At the GGA-PBEsol level, Fr₃LuF₆ (#87) shows a V/N of 24 Å3/atom.
According to GGA-PBEsol, SnAg₄In₃ (#187) has a V/N of 21 Å3/atom.
At the PET-OMat-S (machine-learned potential) level, B₂NP (#31) (under 3 GPa pressure) shows an orientation-averaged phonon thermal conductivity at room temperature of 81.91 W/mK and an orientation-averaged phonon thermal conductivity at room temperature for isotopically pure material of 87.42 W/mK.
At the GGA-PBEsol level, Zr₂TiN (#194) shows a formation enthalpy of -0.9 eV/atom.
At the r²SCAN level, AgCuZnGeTe4 (I-4) (+1.5% biaxial strain in the (001) plane) shows a min. optical phonon freq. at Γ (imag. as negative) of 42.53 cm^-1.
At the r2SCAN+rVV10 level, Nb4GePN2 (P-6m2) shows a density of states within about 0.2 eV of the Fermi energy of 0.459 states/eV per atom.
According to LDA, Ti₃Mn (#71) (under 6 GPa pressure) has a V/N of 14 Å3/atom.
According to rVV10, HfZr₂Al (#123) has a density of states within about 0.2 eV of the Fermi energy of 0.785 states/eV per atom.
According to r²SCAN, LiNbIrIn (#216) has a formation enthalpy of -0.5 eV/atom.
At the GFN1-xTB (tight binding) level, InAl₃P₄ (#215) shows a V/N of 23 Å3/atom.
At the GGA-PBEsol level, LiCd₂AlS₄ (#121) shows a V/N of 22 Å3/atom.
At the GGA-PBEsol level, In₇PAs₆ (#160) (under 2 GPa pressure) shows a min. optical phonon freq. at Γ (imag. as negative) of 24.20 cm^-1.
At the GGA-PBEsol level, Zr4RuRh (P4/mmm) shows a V/N of 19 Å3/atom.
At the HSE12s level, ZnYAl4 (P-3m1) shows a density of states within about 0.4 eV of the Fermi energy of 0.409 states/eV per atom.
According to HISS, LaGaSe₂ (#31) has a V/N of 25 Å3/atom.
According to PBEsol0, LaSbAs2O8 (I-4) has a highest phonon frequency at q = 0 for the cell used in the calculation of 849.0 cm^-1.
At the MS2 level, Co3Cu (P4/mmm) shows a net spin moment of 1.3 Bohr magnetons per atom.
According to HSE12s, ScTi₂Si₂ (#127) has a calculated VBM–CBM gap of 0.0 eV.
At the PET-OMat-S (machine-learned potential) level, Pb₂SiGe₃ (#156) (remark: without LO-TO splitting) shows a highest-frequency Γ mode without LO–TO splitting of 295 cm^-1.
At the HSE06 level, ZnGe₂ (#225) shows a calculated VBM–CBM gap of 0.0 eV.
According to HSE12, ZrVW₂ (#123) (constrained to the NbVW₂ lattice) (remark: without LO-TO splitting) has a highest-frequency Γ mode without LO–TO splitting of 341 cm^-1.
According to HSE06+D3(BJ), V2Se2BrCl (Pm) has a V/N of 21 Å3/atom.
At the GGA-PBEsol level, CsYTe₂ (#160) shows a static εr of 13.
According to WC, Zr₂TiAuN (#123) has a density of states within about 0.2 eV of the Fermi energy of 0.690 states/eV per atom, a spin polarization near the Fermi level of 8.42 % and a largest atomic spin magnetic moment of 0.299 Bohr magnetons.